Simulation summary

* germanium-I, C_Ge, neutral, 1e20 defects/cm³: PBEsol (partly with r²SCAN force constants) + T-matrix and Boltzmann transport (remark: the same calculation in r2SCAN missed its lab check; the host's gap nearly or wholly closes in this functional; sensitive to a small gap between the defect's levels) mean defect-induced phonon scattering rate at 0.5 THz 0.011 ns⁻¹, mean defect-induced phonon scattering rate at 1 THz 0.21 ns⁻¹, mean defect-induced phonon scattering rate at 1.5 THz 2.1 ns⁻¹, mean defect-induced phonon scattering rate at 2 THz 18 ns⁻¹, mean defect-induced phonon scattering rate at 3 THz 62 ns⁻¹, mean defect-induced phonon scattering rate at 4 THz 14 ns⁻¹
* wurtzite aluminum nitride, Au_Al, charge +1, 3 unpaired electrons, no free-carrier scattering, 1e20 defects/cm³: PBEsol (partly with r²SCAN force constants) + T-matrix and Boltzmann transport (remark: the same calculation in r2SCAN missed its lab check on dopants that give free carriers; the defect's scattering is probably a little low; leaves out scattering by the defect's spin or reorientation; from a small supercell, whose images affect the defect strongly) mean defect-induced phonon scattering rate at 2 THz 390 ns⁻¹, mean defect-induced phonon scattering rate at 3 THz 63 ns⁻¹, mean defect-induced phonon scattering rate at 4 THz 36 ns⁻¹, mean defect-induced phonon scattering rate at 6 THz 56 ns⁻¹, mean defect-induced phonon scattering rate at 8 THz 100 ns⁻¹, mean defect-induced phonon scattering rate at 12 THz 140 ns⁻¹
* wurtzite gallium(III) nitride in P6₃mc, hexagonal, In_Ga, neutral, 1e20 defects/cm³: HSE06 (partly with r²SCAN force constants) + T-matrix and Boltzmann transport (remark: the same calculation in r2SCAN missed its lab check) mean defect-induced phonon scattering rate at 1 THz 0.035 ns⁻¹, mean defect-induced phonon scattering rate at 1.5 THz 0.22 ns⁻¹, mean defect-induced phonon scattering rate at 2 THz 0.97 ns⁻¹, mean defect-induced phonon scattering rate at 3 THz 17 ns⁻¹, mean defect-induced phonon scattering rate at 4 THz 94 ns⁻¹, mean defect-induced phonon scattering rate at 6 THz 28 ns⁻¹
* cubic boron phosphide, vacancy on B's site, charge -3, no free-carrier scattering, 1e20 defects/cm³: HSE06 (partly with r²SCAN force constants) + T-matrix and Boltzmann transport (remark: the same calculation in r2SCAN missed its lab check on dopants that give free carriers; from a small supercell, whose images affect the defect strongly; a lower structure may have been missed; this charge state may not be the stable one) mean defect-induced phonon scattering rate at 1.5 THz 0.15 ns⁻¹, mean defect-induced phonon scattering rate at 2 THz 0.49 ns⁻¹, mean defect-induced phonon scattering rate at 3 THz 2.7 ns⁻¹, mean defect-induced phonon scattering rate at 4 THz 10 ns⁻¹, mean defect-induced phonon scattering rate at 6 THz 140 ns⁻¹, mean defect-induced phonon scattering rate at 8 THz 190 ns⁻¹